DFT results

PBEsol predicts that orthorhombic Sb2SnSrZn (Cmc2_1, no. 36) has an energy of formation of -0.41 eV/atom. In experiments on ClNaO2 (C2/c), the formation enthalpy is -307 kJ/mol (298.15 K). HSE06 predicts that orthorhombic ClNaO2 (Cmcm, no. 63) has an energy of formation of -0.63 eV/atom. mBEEF predicts that tetragonal FeMoO6Sr2 (I4/m, no. 87) (remark: doubtful: it includes the strain energy of another functional's geometry) has an energy of formation of -2.58 eV/atom. LDA gives monoclinic CoMoPt (P2_1/m, no. 11) (remark: doubtful: it includes the strain energy of another functional's geometry) an energy of formation of -0.23 eV/atom. PBEsol predicts that orthorhombic Ag2Au (Immm, no. 71) has an energy of formation of -0.05 eV/atom. BEEF-vdW predicts that CuAu5 (P2/m) (remark: doubtful: it includes the strain energy of another functional's geometry) has an energy of formation of 0.03 eV/atom. r²SCAN predicts that rhombohedral AgF6Pt (R-3, no. 148) (relaxed from R-3) has an energy of formation of -1.45 eV/atom. r²SCAN+rVV10 predicts that trigonal Hf2Se3SnTe3 (P3m1, no. 156) (remark: doubtful: it includes the strain energy of another functional's geometry) has an energy of formation of -0.96 eV/atom. SevenNet-l3i5 (machine-learned potential) predicts that orthorhombic B4ReU (Cmmm, no. 65) has an energy of formation of -0.53 eV/atom. PET-MAD-S 1.6+D3(BJ) (machine-learned potential) gives orthorhombic BrF2I3Rb2 (Cmcm, no. 63) (50% unlike-species pairs, Amm2 ordering) an energy of formation of -1.67 eV/atom. PET-OMat-S (machine-learned potential) predicts that orthorhombic AlCu2GaSe4 (Ama2, no. 40) has an energy of formation of -0.51 eV/atom. PET-OMat-S (machine-learned potential) gives RbSrCl3 (R-3) an energy of formation of -2.45 eV/atom.